Simulation summary

Within DFT-PBE, CaNb2CN2(01-12) (P-3m1) is found to have an E_vac − EF of 2.69 eV. Within DFT-PBE, ordered Mg0.5Cd0.5Pt3(110) (Fm-3m) is found to have an E_vac − EF of 4.79 eV. BaRhPb(101) (Pnma) was studied in DFT-PBE, where its E_vac − EF equals 2.35 eV. Within DFT-PBE, the (111) surface of PtIn2 (Fm-3m) is found to have an E_vac − EF of 4.08 eV. ZrPt(100) (Pmma) was studied in r2SCAN+rVV10, where its E_vac − EF equals 3.97 eV. Within DFT-PBE, Ni3Be(111) (Pm-3m) (NSP calculation) is found to have an E_vac − EF of 4.96 eV. Within r2SCAN+rVV10, WGe2(103) (I4/mmm) is found to have an E_vac − EF of 4.51 eV. The (0001) surface of SrPt3 (R-3m) was studied in DFT (r2SCAN), where its E_vac − EF equals 2.64 eV. Within DFT (r2SCAN), the (112) surface of ZrIr4AuAl2 (P4/mmm) is found to have an E_vac − EF of 5.05 eV. LaNiBC(001) (P4/nmm) (NSP calculation) was studied in DFT (r2SCAN), where its E_vac − EF equals 2.00 eV. The (110) surface of Li2PtSn (F-43m) was studied in DFT (r2SCAN), where its E_vac − EF equals 4.00 eV. Within r2SCAN+rVV10, BaNiN(100) (P42/mmc) is found to have an E_vac − EF of 2.18 eV. The (0001) surface of TiS2 (P-3m1) was studied in DFT-PBE, where its E_vac − EF equals 5.77 eV. Within DFT-PBE, BaSi2(11-21) (P6/mmm) is found to have an E_vac − EF of 3.23 eV. La2NiSb(001) (Pnma) was studied in DFT (r2SCAN), where its E_vac − EF equals 2.79 eV. The (001) surface of LaIrGe (P4/nmm) was studied in DFT (r2SCAN), where its E_vac − EF equals 2.23 eV.